DFT results

crystal; space group; system; method; result
CaCu₂Se₂; P3̄m1; -; r2SCANh; calculated VBM–CBM gap 1.9 eV
KVBr₃; Imma; -; r2SCAN+U+rVV10; "theoretical density 3.89 g/cc; decomposition energy (negative if stable) 55 meV per atom"
Sr2MgIrO6; I4/m; -; r2SCAN+rVV10; total magnetic moment per atom 0.0 μB/atom
BaMo₂O₄; P2₁/m; temperature: 1600; PET-OMat; "mean linear thermal expansion coefficient from 300 to 1600 K by molecular dynamics with a universal interatomic potential 11.8 ppm/K; α_max − α_min among the a, b and c axes (300 K to 1600 K, uMLIP-MD) 8.4 ppm/K"